Simulation summary

ωB97M-V without VV10//ωB97X-D3(BJ) run on gaseous ZrCl4(NHMe2), name: tetrachloro(dimethylamine)zirconium finished: magnitude of the dipole moment = 5.87 D
ωB97M-V without VV10//ωB97X-D3(BJ) run on gaseous Sn(OH)(Me-amd), name: (N,N'-dimethylacetamidinato)(hydroxo)tin finished: magnitude of the dipole moment = 4.73 D
ωB97M-V without VV10//ωB97X-D3(BJ) run on gaseous RhCp(NCMe), name: (acetonitrile)(cyclopentadienyl)rhodium finished: magnitude of the dipole moment = 6.72 D
PBE0-D3(BJ) run on gaseous GeCl3(OMe) finished: magnitude of the dipole moment = 1.65 D, energy of the highest occupied molecular orbital = -8.97 eV, calculated HOMO–LUMO gap = 7.07 eV, ZPE correction to the electronic energy = 122.4 kJ/mol, standard-state entropy at 298 K = 399 J/(mol K), harmonic wavenumber of the strongest infrared band = 1094 cm⁻¹